Calculated properties

## tetragonal (P42/nmc) ZrO2 with Sc on 12.5% of the cation sites and compensating vacancies on 3.12% of the O sites, clamped to the polar phase's (111) plane at -2% biaxial strain, in its own lowest orientation, one quasi-random Zr28Sc4O62 cell
HSE06 on r²SCAN+rVV10 geometries results
remark: the same calculation in r2SCAN+rVV10 missed its lab check
energy relative to the antipolar Pbca film: -30.3 meV per formula unit